Calculated properties

Task: estimate the r2SCAN+rVV10 result for the neutral Sr self-interstitial in Ni4SrSbAs2 in P4/mmm, no. 123 (supercell size: 32 atoms).
Answer: mean density of states in a window of roughly ±0.4 eV centred on EF 0.792 states/eV per atom

Q: What does DFT (LDA) give for an As substitutional on Te (3-fold site) in AgTe3I in Pmna, no. 53 (substitution level 1/24) (remark: doubtful: it includes the strain energy of another functional's geometry)?
A: The energy of substitution is 0.49 eV.

Task: estimate the vdW-DF result for a neutral Al antisite on the Nb site in AlCuNiNb in F-43m, no. 216 (relative to the pure elements, supercell of 32 atoms) (remark: doubtful: it includes the strain energy of another functional's geometry).
Answer: E_f -0.93 eV

Q: What does DFT (r2SCAN) give for ZnAl5Y4 in Amm2, no. 38?
A: The formation enthalpy is -0.51 eV/atom.